non-crystalline Ga23Ge8Te48Se21 / r²SCAN+rVV10 (remark: a learned potential made the glass) / density 5.190 g/cm³ / Young's modulus 23.377 GPa / mean coordination 2.910 / mean bond length 2.608 Å / formation energy -0.233 eV/atom
non-crystalline (In2O3)0.467(Ga2O3)0.2(ZnO)0.333 / r²SCAN+rVV10 (remark: a learned potential made the glass) / electronic dielectric constant 4.22 / static dielectric constant 16.9
a-Co70B23C7 / r2SCAN meta-GGA (remark: a learned potential made the glass) / harmonic heat capacity (500 K) 0.519 J/(g K) / harmonic heat capacity (600 K) 0.531 J/(g K)
non-crystalline (Al2O3)0.504(HfO2)0.496 / r²SCAN+rVV10 (remark: a learned potential made the glass) / mean Born charge (Al) 2.87 e / mean Born charge (Hf) 4.62 e / mean Born charge (O) -2.08 e
non-crystalline Si0.78La0.16B0.06O0.868N0.682 / r2SCAN meta-GGA (remark: a learned potential made the glass) / static dielectric constant 9.364
non-crystalline (SiO2)0.806(Na2O)0.075(TiO2)0.118 / r2SCAN meta-GGA (remark: a learned potential made the glass) / static dielectric constant 5.184
non-crystalline Ag24Si26Te50 / r²SCAN+rVV10 (remark: a learned potential made the glass) / density 5.696 g/cm³ / Young's modulus 33.302 GPa / mean coordination 3.963 / mean bond length 2.708 Å / formation energy 0.041 eV/atom
non-crystalline Ti33.33O66.67 (at.%), Pt in an interstitial position / HSE06 hybrid DFT (remark: this method missed its lab check; a learned potential made the glass) / standard deviation over sites of the vertical level above valence band (charge +3 to +2) 0.44 eV / standard deviation over sites of the vertical level above valence band (charge +2 to +3) 0.23 eV / standard deviation over sites of the vertical level above valence band (charge +1 to +2) 0.58 eV / standard deviation over sites of the vertical level above valence band (charge 0 to +1) 0.40 eV